First-principles data

RhCu6Au2 in Amm2 was studied in r²SCAN, where its site moments (Rh) equals 0.43 μB.
Within r²SCAN+rVV10, triclinic C₆H₁₅AgF₆N₃P in P1̄ is found to have an electron mass (at 6° from [101]) of 1.1 m_e, an electron mass (at 4° from the normal to the ac plane) of 1.7 m_e and an electron mass (at 22° from a) of 3.5 m_e.
monoclinic Ba₂CeLi₂S₅ in C2/m was studied in HSE, where its calculated least direct gap equals 2.36 eV, its calculated band gap with spin-orbit coupling equals 2.06 eV and its calculated least direct gap with spin-orbit coupling equals 2.25 eV.
Within r²SCAN+U, triclinic BaCo₂F₈Ni in P1̄ is found to have a gap slope with pressure of 11.0 meV/GPa, a calculated gap slope with log volume of -0.55 eV, a calculated least direct gap slope with log volume of -0.77 eV, a log moment slope with log volume of 0.02 and a hydrostatic bulk modulus of 49.7 GPa.